Calculated properties

Task: estimate the GGA-PBEsol result for TaNbN2 in Pmma (remark: without LO-TO splitting).
Answer: top zone-centre optical mode 669 cm^-1

Q: What does GGA-PBE give for ScTaO4 in P-4m2, no. 115?
A: The cell length a is 3.516 Å, the c-axis lattice parameter is 5.228 Å, the density is 7.448 g/cc and the ⟨dNN⟩ is 2.024 Å.